Computed values

compound & symmetry & system & functional & result \\
\hline
monoclinic Sr$_3$Zn$_4$Si$_2$ & C2/m & +2.25% biaxial strain in the (001) plane, other dimensions held & PBEsol & density of states within about 0.2 eV of the Fermi level 0.440 states/eV per atom; energy relative to the unstrained cell 8.504 meV/atom; mean in-plane stress, positive in tension 2.622 GPa \\
CoCrS$_2$Br$_2$ & - & two-dimensional crystal, +1% uniaxial strain along a shortest lattice vector & HSE06 & magnetic moment 0.5 μB per atom \\